{"formula": "amorphous Ga-Zn oxide (Ga:Zn = 2:1)", "case": "O atom (neighbours Ga at 1.81 Å (which has 4 O), Ga at 1.84 Å (5 O), Zn at 2.06 Å (4 O); 3.53 Å from the defect) at an O vacancy (charge 0; the missing O was bonded to 2 Ga and 1 Zn; nearest metals Ga at 1.4 Å, Ga at 1.6 Å, Zn at 2.4 Å, Ga at 3.1 Å and Ga at 3.3 Å)", "xc": "HSE06 ΔSCF on r²SCAN geometries", "remark": "not checked against measurements; a learned potential made the glass", "core-level O 1s binding-energy shift (relative to its element's mean in the defect-free film) [eV]": -0.50}